Calculated properties

rev-vdW-DF2 gives the band of the Hf-O stretch of OH bonded to Hf (one mode per cell) at the reacting site after the step O-H* + O-Hf(OH)3* → (O)2Hf(OH)2* + H2O (earlier: HfCl4 binds at O-H and loses Cl as HCl, then H2O replaces the grafted group's Cl with OH, releasing HCl (three times)) on hydroxylated (0001) surface of α-Al₂O₃ at a bridging OH coverage of 15.3 nm⁻² (1.4 nm² surface cell) (remark: the product may have lower forms) an average length of the stretching bonds of 1.977 Å. r2SCAN ΔSCF on r2SCAN+rVV10 geometries gives a surface Co atom (bonded to 9 Co, and to 2 C of the adsorbate; 0.1 Å above the adsorbate-free surface's top heavy atom; one of 3 alike) beside intact adsorbed thiophene on pristine cobalt (0001) substrate (surface concentration Γ = 1.19 nm⁻²) (remark: its lab check passed, but had no case like this; its calibration, in a metal, may not carry over; at best metastable, as a reacted form is lower; about the mean of a spin-split line) an EB(Co 2p3/2) (EF = 0, calibrated to one experimental line) of 778.32 eV. RPBE//rev-vdW-DF2 gives the reaction CH3CH2OH* → CH3CH2O* + H* on Ir(111) precovered with 1.9 hfac per nm² (1.61 nm² cell, hfac: hexafluoroacetylacetonate) (remark: the clean surface's cell may differ in width) a difference in gas-referenced transition-state energy between the covered and clean surfaces (covered − clean) of 0.31 eV. ωB97X-D3(BJ) gives the transition state of the gas-phase ligand exchange Rh(hfac)(CO)2 + AlH(CH3)2 → RhH(CO)2 + Al(hfac)(CH3)2 (singlet path, step 2 of 2; hfac: hexafluoroacetylacetonate) a distance between the Al and O atoms that become bonded in the reaction of 1.91 Å and an aluminum-oxygen bond order from Mayer analysis for the bond that the reaction forms of 0.71. r2SCAN on r2SCAN+rVV10 geometries gives a free-standing (001) film of 6 cation layers cut from tetragonal (P42/nmc) HfO2 (indexed on a 3.6 × 3.6 × 5.2 Å cell, with 1 × (O replaced by NH) on each face per 25 Å² cell) (remark: not checked against measurements; the bare film is only metastable; it may have no barrier to the lower form; only metastable) a reaction energy relative to the bare film per O replaced by NH, with NH₃ consumed and H₂O released (negative if favorable) of 1.028 eV. PBEsol on rescaled r2SCAN geometries gives P trapped at a vacancy of Si in TiSi (Pnma) (P next to 2 Si and 7 Ti, including the vacancy's formation, P taken from PH3 with release of H2, removed Si referred to the pure element) (remark: not checked against measurements) an energy of solution ΔE_sol (ZPE not included) of -0.58 eV and an energy of solution corrected for zero-point vibrations using r2SCAN frequencies of -0.75 eV. transition-state theory on RPBE//r2SCAN+rVV10 predicts that the ligand transfer F* + SiCl4 → Cl* + SiFCl3, which hands Cl to the added Zr atom (originally bonded to 6 F; already with 2 Cl in place of as many F) on β-ZrF₄(100) with one extra ZrF₄ unit (1.54 nm² supercell) (remark: r2SCAN+rVV10 missed its lab check on barriers) has a log10 r (r in s⁻¹ per free site) from the gas phase at 1 Torr, 150 °C of -23.5, a log10 r (r in s⁻¹ per free site) from the gas phase at 1 Torr, 250 °C of -19.0 and a log10 r (r in s⁻¹ per free site) from the gas phase at 1 Torr, 350 °C of -15.9. hybrid DFT (HSE06) predicts that S on Ge's site next to a vacancy of Ge in diamond-cubic Ge (Fd-3m) (net spin 0 μB at charge 0 and 1 μB at charge -1) (remark: the spin is unsure; depends on the cell's size; such energies were too low in their lab check) has a vertical PL energy, conduction band electron captured by the defect at q = 0 of 0.42 eV, a vertical defect-to-conduction-band transition energy, initial charge -1 of 0.58 eV, a vertical emission energy for radiative hole capture at charge state -1 of 0.21 eV and a vertical photoionization energy for hole emission from charge state 0 of 0.37 eV. harmonic transition-state theory on optB88-vdW//rev-vdW-DF2 predicts that the reaction CCHCHCHCC* → CCHCHCHC* + C* on Al/Ru-terminated RuAl(110) (remark: the same calculation in rev-vdW-DF2 missed its lab check on barriers) has a log10(kf/s⁻¹) at 200 °C of -0.5, a log10(kf/s⁻¹) at 300 °C of 1.7, a log10(kf/s⁻¹) at 400 °C of 3.3 and a lg(k_rev/s⁻¹) at 300 °C, site-normalised, unit coverages of -3.2. hybrid DFT (HSE06) predicts that Ge on Ti's site in rutile TiO2 (P42/mnm) (remark: a further charge may be stable) has an only stable charge state q of 0.00 e. PBEsol on r2SCAN+rVV10 geometries gives a free-standing (101) film of 6 cation layers cut from tetragonal (P42/nmc) HfO2 (indexed on a 3.6 × 3.6 × 5.2 Å cell, with 2 H2O taken up on each face, doped with 2 Y for Hf and 1 O vacancy per 45 Å² cell, dopants in the outermost cation layer at the face with the lower vacuum level before doping) (remark: the same calculation in r2SCAN+rVV10 missed its lab check; includes the doped film's leaving its phase; the doped film is only metastable with the dopants in the middle) an Y segregation energy relative to the slab centre (negative if favourable) of -0.258 eV per Y. hybrid DFT (HSE06) gives the Se(Si)-Te(Si) associate in Si (energetically preferred configuration in each charge state) a P_min (q = +2, EF at VBM), lowest principal value of the elastic dipole tensor Pij (P > 0 for expansion) of 7.5 eV, a P2 (principal elastic dipole components ordered P1 ≤ P2 ≤ P3, positive = expansive), q = +2, EF = E_VBM of 7.5 eV and a highest principal component of the elastic dipole tensor, P_max (charge state +2, Fermi level at the valence band maximum, positive for expansion of the host) of 18.3 eV.